{"formula": "MoOCl4(ads) → MoCl4(ads) + O(ads) on Mo(110) at a B precoverage of 23.2 nm⁻²", "case": "surface cell area 1.12 nm²", "xc": "optB88-vdW//rev-vdW-DF2", "remark": "the same calculation in rev-vdW-DF2 missed its lab check on clean surfaces' barriers; an earlier saddle may be higher; it binds differently on the clean surface", "E_TS(covered) − E_TS(clean), both relative to the gas phase [eV]": 4.72}
{"formula": "fluorinated α-Al2O3(0001) with 10.2×10¹⁴ F/cm²", "case": "ligand transfer F* + Hacac → acac* + HF, which hands acac to a top Al atom (originally bonded to 2 O and 2 F), 1.37 nm² surface cell", "xc": "ωB97M-V//r²SCAN+rVV10", "remark": "not checked against measurements; the starting site has a lower form", "adsorption energy of the unreacted molecule (negative = exothermic) [eV]": -1.92, "reaction energy at infinite separation of both reactants and products [eV]": -1.34, "reaction energy from the separated reactants to the adsorbed products, before desorption [eV]": -1.80, "E_des(product) [eV]": 0.46}
{"formula": "tetragonal (P42/nmc) Hf0.5Zr0.5O2 with Zn on 3.12% of the cation sites and compensating vacancies on 1.56% of the O sites", "case": "clamped to the polar phase's (001) plane at 0% biaxial strain, in its own lowest orientation, one quasi-random Zr16Hf15ZnO63 cell", "xc": "PBEsol", "remark": "the same calculation in r2SCAN+rVV10 missed its lab check", "mean strain-clamped static permittivity, electronic plus ionic": 62.9, "out-of-plane static dielectric constant (constant strain, c axis in plane)": 81.4, "smallest principal component of the clamped static dielectric tensor": 20.1, "median principal value of the static relative permittivity tensor, constant strain": 77.0, "largest principal static dielectric constant at fixed strain": 91.5}
{"formula": "ZnInGaO4", "sg": "R3m, rhombohedral", "case": "substitutional aluminum on the zinc site (Al_Zn), Δμ_i = 0 for all elements, relative to the elemental phases", "xc": "r²SCAN with HSE06 band edges", "remark": "not checked against measurements", "E_form (E_F at midgap) [eV]": -4.90, "lowest-formation-energy charge state at midgap [e]": 1}
{"formula": "[Ru(C2O4)(H2O)4] in aqueous solution", "case": "octahedral, singlet, ligand bound by 2 carboxyl O; ligand, in any protonation state: oxalate", "xc": "B3LYP-D4/C-PCM with no outer waters", "O-H bond distance (most positive H) [Å]": 0.971, "zero-point energy correction [kJ/mol]": 333.9, "co-ordination number of the ruthenium centre": 6}
{"formula": "B4 ZnO", "case": "platinum in an interstitial position (Pt_i)", "xc": "r²SCAN with HSE06 band edges", "remark": "a further charge may be stable; a lower state may be missing", "maximum stable charge state [e]": 4, "lowest stable charge state q [e]": 2}
{"formula": "amorphous InGaZnO_x (In/Ga/Zn molar ratio 1/3/2)", "case": "O atom (bonded to 1 In and 3 Zn; 2.82 Å from the defect) at interstitial H (charge -1; as a hydroxyl; nearest metals Ga at 2.4 Å, Zn at 2.6 Å, In at 2.9 Å, Zn at 3.0 Å and Zn at 3.0 Å)", "xc": "r2SCAN", "remark": "not checked against measurements; a learned potential made the glass; metals trap two of the electrons, and in HSE06 such forms are almost never as stable as charge +1; includes a lasting rearrangement of the glass; without the cell's charged background, about 0.2 eV higher per unit of positive charge; with the core hole its sign may differ", "initial-state O 1s core-level binding energy shift relative to the O average in the defect-free film [eV]": -0.32, "initial-state chemical shift of the O 1s XPS binding energy from the same atom's defect-free value [eV]": -0.36}
{"formula": "6-monolayer-thick WSe2 film with AbA/BcB/CaC/AbA/BcB/CaC stacking order", "case": "stacking listed bottom to top, anions in uppercase", "xc": "HSE06 on r²SCAN+rVV10 geometries", "remark": "not checked against measurements", "calculated energy gap [eV]": 1.56}
{"formula": "clean (001)-oriented slab of monoclinic HfO2", "case": "etch step CH2F2(g) → CH2F (on 1 Hf and 1 O) + F (on 2 Hf) (CH2F2 breaking its C-F bond), 1.06 nm² surface cell", "xc": "transition-state theory on HSE06-D3(BJ)//r²SCAN+rVV10", "remark": "not checked against measurements; the surface is metastable, as it has a lower form", "log10 of the rate per vacant site in s⁻¹ for barrier crossing from the gas phase, 1 Torr and 25 °C": -8.3, "log10 of the rate per vacant site in s⁻¹ for barrier crossing from the gas phase, 1 Torr and 250 °C": -4.2, "log10 of the rate per vacant site in s⁻¹ for barrier crossing from the gas phase, 1 Torr and 600 °C": -1.7, "log10 of the rate constant (s⁻¹) from the adsorbed state at 25 °C": -7.3, "log10 of the rate constant (s⁻¹) from the adsorbed state at 250 °C": 1.1, "log10 of the rate constant (s⁻¹) from the adsorbed state at 600 °C": 5.6}
{"formula": "TS for the gas-phase reaction of Si(CH3)3(OCH3) with HOSiH2OSiH2OH to give Si(CH3)3(OSiH2OSiH2OH) and CH3OH", "case": "singlet path; path: proton relay through the neighboring OH; second reactant: a molecular model of a pair of neighbouring silanols; surface modeled: silica", "xc": "ωB97X-D3(BJ)", "Si···O separation in the bond undergoing cleavage [Å]": 1.83, "Mayer bond order of the breaking Si–O bond": 0.68, "H-O distance (shorter breaking bond) [Å]": 1.48, "H-O Mayer bond order (shorter breaking bond)": 0.28, "H-O distance (longer breaking bond) [Å]": 1.51, "H-O Mayer bond order (longer breaking bond)": 0.22}
{"formula": "Si(100)-(2×1), with one Cl on each dimer atom", "case": "surface Cl atom (bonded to In of the adsorbate; 2.6 Å above the adsorbate-free surface's top heavy atom) beside reacted InMe3 (split into C2H6ClIn (with Cl from the slab, with no bond to the surface) and CH3 (on Si)), coverage 0.85 per nm²", "xc": "r²SCAN on r²SCAN+rVV10 geometries", "remark": "other products may be lower", "Bader charge on Cl in the ground state [e]": -0.66, "final-state Bader charge of Cl, including the core-hole charge [e]": 0.07}
{"formula": "zinc-blende GaAs", "case": "substitutional barium on the gallium site (Ba_Ga), off-centre Ba configuration, q = -1, n_def = 1 × 10^20 cm^-3, phonon–electron scattering omitted", "xc": "r²SCAN + T-matrix and Boltzmann transport", "remark": "this method missed its lab check on dopants that give free carriers; the defect's scattering is probably a little low; rough, as an atom is too loosely held to be harmonic", "κ_L at 200 K [W/(m K)]": 18.2, "κ_L at 400 K [W/(m K)]": 12.3, "κ_L at 600 K [W/(m K)]": 9.32}
{"formula": "amorphous W36Si14N50 with an W vacancy", "case": "averaged over the different sites", "xc": "PBEsol on r²SCAN geometries", "remark": "not checked against measurements; a learned potential made the glass; sites were chosen for an easy hop of the host's atom", "E_form with bulk W as the reference [eV]": 1.31}
{"formula": "gaseous chlorodimethylindium (InMe2Cl)", "case": "In atom (bonded to 2 C and Cl), isolated molecule", "xc": "RPBE ΔSCF on r²SCAN+rVV10 geometries", "remark": "its lab check passed, but lacked some of these elements; its calibration, in a metal, may not carry over", "In 3d5/2 core ionization energy (vacuum-level reference, calibrated using one measured peak) [eV]": 451.33}
{"formula": "amorphous InGaZnO_x (In/Ga/Zn molar ratio 2/1/1)", "case": "metal with the most spin at an O vacancy (charge +1)", "xc": "HSE06 on r²SCAN geometries", "remark": "not checked against measurements; a learned potential made the glass; this method's Ga and In couplings were 30 to 70% too small in two measured radicals; the isotropic part lacks core polarization; such forms are almost never the stable ones; most sites may ionize in a larger cell", "isotropic ¹¹⁵In hyperfine coupling (mean over 17 sites where that is In) [MHz]": 2614, "¹¹⁵In isotropic hyperfine constant A_iso (lowest of the 17 sites at which that atom is In) [MHz]": 1409, "A_iso(¹¹⁵In) (max. of 17 sites where that metal is In) [MHz]": 4307, "scatter (1σ) of the isotropic ¹¹⁵In hyperfine coupling (over 17 sites where that is In) [MHz]": 1020, "isotropic ¹¹⁵In hyperfine coupling (mean over the 10 sites where it's bonded to 4 O) [MHz]": 2962, "isotropic ¹¹⁵In hyperfine coupling (mean over the 7 sites where it's bonded to 5 O) [MHz]": 2116}
{"formula": "the reaction RuH2(PF3)4* → RuH2(PF3)3* + PF3* on Al-terminated RuAl(100)", "xc": "harmonic transition-state theory on rev-vdW-DF2", "remark": "this method missed its lab check on barriers; an adsorbate has partly split; only an estimate, as no saddle converged", "log₁₀(k_−1/s⁻¹), reverse step, per site with θ = 1 for each reacting adsorbate, T = 300 °C": -8.5}
{"formula": "clean C54 TiSi2(001) surface", "case": "C atom (bonded to 3 C, and to Ti of the surface) of intact adsorbed Pt(MeCp)Me3, at a coverage of 0.64/nm²", "xc": "RPBE ΔSCF on r²SCAN+rVV10 geometries", "remark": "not checked against measurements; the thin slab distorts; the surface is metastable, as it has a lower form; partly dissociated, with a bond stretched by over 18%; at best metastable, as a reacted form is lower", "core-level C 1s binding-energy shift (relative to C bonded to 3 C and Pt in gaseous Pt(MeCp)Me3, after adding the adsorbate-free surface's work function) [eV]": -2.49}
{"formula": "non-crystalline In-Ga oxide of metal composition In:Ga = 3:1", "case": "O atom (bonded to 3 In and 1 Ga; 2.93 Å from the defect) at an O vacancy (charge 0; the missing O was bonded to 2 In and 2 Ga; nearest metals Ga at 1.8 Å, In at 1.9 Å, Ga at 2.2 Å, In at 2.7 Å and Ga at 3.3 Å)", "xc": "HSE06 on r²SCAN geometries", "remark": "such values missed their lab check; a learned potential made the glass; it may ionize in a larger cell; the sign means little, as η is near 1", "nuclear quadrupole coupling constant C_Q of ¹⁷O [MHz]": -4.23}
{"formula": "gas-phase ion-pair formation e⁻ + Ta(NtBu)(NEtMe)2 → Ta(NtBu)(NEtMe)⁻ + NEtMe⁺ (rearranged) + e⁻", "xc": "ωB97M-V//ωB97X-D3(BJ)", "remark": "not checked against measurements", "E_th (thermochemical, 0 K) [eV]": 8.42}
{"formula": "bixbyite In2O3", "sg": "Ia-3, cubic", "case": "substitutional tantalum on the indium site (Ta_In), 24d site, 6-fold O coordination, mean distance 2.19 Å", "xc": "r2SCAN", "Bader charge of the Ta atom in charge state +2 [e]": 3.01}
{"formula": "Cu3Al", "sg": "Pmmn, orthorhombic", "case": "native aluminum interstitial (Al_i), open-site interstitial, not a dumbbell, lowest such configuration found, a < b", "xc": "RPBE + dilute-defect thermodynamics", "remark": "not checked against measurements", "Arrhenius formation energy at 300 °C at exact stoichiometry [eV]": 3.28, "apparent activation energy of defect formation at 300 °C for a 0.2 at.% Al excess [eV]": 3.09, "apparent activation energy of defect formation at 300 °C for a 0.2 at.% Cu excess [eV]": 3.47}
{"formula": "non-crystalline Ga-Zn oxide of metal composition Ga:Zn = 5:1", "case": "Ga atom (bonded to 5 O; 3.81 Å from the defect) at interstitial H (charge +1; as a hydroxyl; nearest metals Ga at 2.5 Å, Ga at 2.5 Å, Zn at 2.5 Å, Zn at 2.5 Å and Ga at 2.6 Å)", "xc": "r2SCAN", "remark": "not checked against measurements; a learned potential made the glass; includes a lasting rearrangement of the glass; without the cell's charged background, about 0.2 eV higher per unit of positive charge; with the core hole its sign may differ", "initial-state Ga 1s core-level binding energy shift relative to the Ga average in the defect-free film [eV]": 0.04, "initial-state chemical shift of the Ga 1s XPS binding energy from the same atom's defect-free value [eV]": -0.05}
{"formula": "LuPtIn", "sg": "P-62m", "case": "r2SCAN structure", "xc": "r2SCAN", "a-axis ρ₀λ figure of merit in the constant-mean-free-path approximation [×10⁻¹⁶ Ω m²]": 21.5, "ρλ along the c axis at constant λ [×10⁻¹⁶ Ω m²]": 9.20, "ρλ (constant λ, from direction-averaged σ) [×10⁻¹⁶ Ω m²]": 14.9}
{"formula": "an isolated pair of neutral C and Pb atoms", "case": "lowest electronic state found, relative to the separate atoms", "xc": "scalar-relativistic Hartree-Fock", "remark": "not checked against measurements; lacks spin-orbit coupling, which matters here", "pair potential V(r) at r = 1.4 Å [eV]": 11.00, "pair potential V(r) at r = 1.5 Å [eV]": 6.875, "pair potential V(r) at r = 1.6 Å [eV]": 3.646, "pair potential V(r) at r = 1.8 Å [eV]": 0.158, "pair potential V(r) at r = 2 Å [eV]": -1.138}